1. isolated Ru adatom on Cu(111) whose top layer contains Mg at a fraction of 1/4: transition-state theory on r2SCAN+rVV10 (remark: not checked against measurements; functionals disagree on its spin; the added element's arrangement is assumed) rate per path of hopping in the easiest direction (25 °C) 0.12 s⁻¹, rate per path of hopping in the easiest direction (100 °C) 62 s⁻¹, rate per path of hopping in the easiest direction (250 °C) 73000 s⁻¹, rate per path of hopping in the easiest direction (400 °C) 3.7e+06 s⁻¹
2. isolated W adatom on Ru(0001) whose top layer contains Ni at a fraction of 1/4: transition-state theory on r2SCAN+rVV10 (remark: not checked against measurements; the added element's arrangement is assumed) rate per path of hopping in the easiest direction (25 °C) 0.018 s⁻¹, rate per path of hopping in the easiest direction (100 °C) 13 s⁻¹, rate per path of hopping in the easiest direction (250 °C) 22000 s⁻¹, rate per path of hopping in the easiest direction (400 °C) 1.4e+06 s⁻¹
3. a single W adatom on W(110) with Pt in a quarter of its top layer: transition-state theory on r2SCAN+rVV10 (remark: not checked against measurements; the added element's arrangement is assumed) rate per path of hopping in the easiest direction (25 °C) 8.8e-12 s⁻¹, rate per path of hopping in the easiest direction (100 °C) 4.5e-07 s⁻¹, rate per path of hopping in the easiest direction (250 °C) 0.11 s⁻¹, rate per path of hopping in the easiest direction (400 °C) 99 s⁻¹
4. isolated Mo adatom on Ta(110) whose top layer contains Ag at a fraction of 1/4: transition-state theory on RPBE with r2SCAN+rVV10's prefactor (remark: not checked against measurements; the added element's arrangement is assumed) rate per path of hopping in the easiest direction (25 °C) 3.9e-07 s⁻¹, rate per path of hopping in the easiest direction (100 °C) 0.0029 s⁻¹, rate per path of hopping in the easiest direction (250 °C) 73 s⁻¹, rate per path of hopping in the easiest direction (400 °C) 20000 s⁻¹